Simulation summary

r2SCAN+rVV10 gives AgCu3TiS4 (P-43m, cubic) a computed least direct gap of 1.91 eV. r2SCAN+rVV10 predicts that Cs2MgI2Br2 (Pnma, orthorhombic) has a computed least direct gap of 4.15 eV. HSE06 predicts that LiBe3AlO5 (P63mc, hexagonal) has a computed least direct gap of 9.13 eV. HSE06 predicts that BaZrV2O8 (P-3m1, trigonal) has a computed least direct gap of 4.55 eV.